When an O atom (bonded to 3 In at 2.10 to 2.18 Å) in amorphous In-Ga-O with In:Ga = 1:1 (defect-free, quenched sample 7) is calculated with LAK on r²SCAN geometries (remark: such values missed their lab check; a learned potential made the glass), the C_Q(¹⁷O) is 5.40 MHz. When Ti replacing Al at the Σ = 11 (113)[1-10] symmetrical tilt grain boundary in Cu3Au-type Al<sub>3</sub>Sc (0.9 solute atoms per nm²) is calculated with DFT (LDA) (remark: the functionals differ on the solute's moment), the magnetic moment at the Ti solute site is 0.00 μ_B.